First-principles data

Compound; Symmetry; System; Method; DOS within ~0.4 eV of EF [states/eV per atom]
H₂ScTa; Pmmm, no. 47; neutral interstitial C atom (Cᵢ), 32-atom cell; DFT (PBEsol); 0.345
Ta2WMoP4; Amm2; O substituting for P (next to 1 Mo, 4 Ta and 1 W), 1 in 12; DFT (r2SCAN); 0.366